First-principles data

RuScGe (P-62m), (10-10) face, film thickness 5.9 Å | r²SCAN (remark: doubtful: it includes the strain energy of another functional's geometry) | surface energy 2.08 J m-2
C14 Co2Ta, (10-10) face, film thickness 12.2 Å | GGA-PBEsol | surface energy 3.10 J m-2
pyrite-type PdSe2, (001) face, film thickness 9.4 Å | r²SCAN | surface energy 0.26 J m-2
WTaTi2N2 (P4mm), (110) face, film thickness 4.3 Å | GGA-PBE (remark: doubtful: it includes the strain energy of another functional's geometry) | surface energy 1.55 J m-2
CaSrGe (Pnma), (100) face, film thickness 8.2 Å | r²SCAN (remark: doubtful: it includes the strain energy of another functional's geometry) | surface energy 0.69 J m-2
SnGe2Te3 (Cm), (010) surface, 8.5 Å film | GGA-PBE (remark: doubtful: it includes the strain energy of another functional's geometry) | surface energy 0.16 J m-2
FeNiAs4 (R-3m), (11-20) surface, 8.2 Å film | LDA (remark: doubtful: it includes the strain energy of another functional's geometry) | surface energy 0.94 J m-2
BaHCl (P4/nmm), (100) face, film thickness 4.3 Å | MACE-MPA-0 (machine-learned potential) | surface energy 0.36 J m-2
PbSnSSe (P3m1), (11-20) face, film thickness 8.1 Å | GGA-PBEsol | surface energy 0.30 J m-2
GeSiO4 (Pc), (010) face, film thickness 7.1 Å | GGA-PBE | surface energy 1.37 J m-2
TiN, (001) face, film thickness 10.6 Å | GGA-PBE | surface energy 1.23 J m-2
MoN (I4/mmm), (110) face, film thickness 4.0 Å | PET-MAD-S 1.6 (machine-learned potential) | surface energy 1.89 J m-2
ZnMgO2 (Cmmm), (100) face, film thickness 7.8 Å | GGA-PBE (remark: doubtful: it includes the strain energy of another functional's geometry) | surface energy 2.99 J m-2
GaCuSeTe (Cc), (010) face, film thickness 8.2 Å | GGA-PBE (remark: doubtful: it includes the strain energy of another functional's geometry) | surface energy 0.27 J m-2
WMo2Si6 (C222), (001) surface, 19.6 Å film | LDA | surface energy 2.27 J m-2
WLi4O4 (I4/m), (101) face, film thickness 11.6 Å | GGA-PBE (remark: doubtful: it includes the strain energy of another functional's geometry) | surface energy 0.15 J m-2